LAK ΔSCF on r²SCAN geometries gives an In atom (neighbours O at 2.06, 2.12, 2.20 and 2.21 Å; H at 1.79 Å; nearest metal Zn at 3.25 Å; 1.79 Å from the defect) at an O vacancy holding one H (charge +1; as H on metal; the missing O was bonded to 4 In; nearest metals In at 2.1 Å, In at 2.2 Å, In at 2.4 Å, In at 2.8 Å and Zn at 3.7 Å) in amorphous indium-zinc oxide (2:1 In:Zn) (remark: not checked against measurements; a learned potential made the glass; the structure isn't a minimum in HSE06; without the cell's charged background, about 0.2 eV higher per unit of positive charge) a ΔBE(In 3d) relative to the In mean in the defect-free film of 0.22 eV.
HSE06 ΔSCF on r²SCAN geometries gives an In atom (with a share of the trapped electrons; neighbours O at 2.08, 2.08 and 2.15 Å; nearest metal In at 2.97 Å; 2.36 Å from the defect) at an O vacancy holding one H (charge -1; as H on metal; the missing O was bonded to 4 In; nearest metals In at 1.7 Å, In at 2.4 Å, In at 2.4 Å, In at 2.8 Å and Zn at 3.4 Å) in amorphous indium-zinc oxide (5:1 In:Zn) (remark: not checked against measurements; a learned potential made the glass; metals trap two of the electrons, and in HSE06 such forms are almost never as stable as charge +1; without the cell's charged background, about 0.2 eV higher per unit of positive charge) a ΔBE(In 3d) relative to the In mean in the defect-free film of -0.29 eV.